First-principles data

Crystal & Space group & Method & Transverse acoustic velocity v$_{T}$ in polycrystalline form [km s⁻¹] & Debye temperature (elastic) [K] \\
\hline
In$_{3}$Cd$_{2}$ZnP$_{3}$Se$_{3}$ & Cm, no. 8 & PET-MAD-S 1.6 (machine-learned potential) & 2.188 & 245.6 \\